DFT results

According to HSE06 hybrid DFT, tetragonal potassium chromium chloride (K2CrCl4) (space group #123) has a size of the largest magnetic moment inside any chromium atomic sphere of 3.37 Bohr magnetons.